- LuTaS4 in No. 10: HSE06+D3(BJ) mean atomic volume 21.0 Å³/atom
- Mn6Fe3Co2Ni in Cm, Cm order with 33% unlike pairs: r2SCAN mean atomic volume 10.1 Å³/atom
- NiCu4Al2 in No. 166: PBEsol mean atomic volume 12.1 Å³/atom
- Mg2CdZnTe4 in No. 121, -1% isotropic strain within the (001) plane: r2SCAN mean atomic volume 32.5 Å³/atom
- Ti2Mo5Co in Pmmm, +3% uniaxial strain along [100]: PBEsol mean atomic volume 14.8 Å³/atom
- ScZrFeGe2 in No. 12: HSE06 mean atomic volume 16.7 Å³/atom
- CH4N2Se in No. 62: HSE06+D3 mean atomic volume 12.2 Å³/atom
- Rh2GeAs in No. 26: MACE-MPA-0 (machine-learned potential) mean atomic volume 15.8 Å³/atom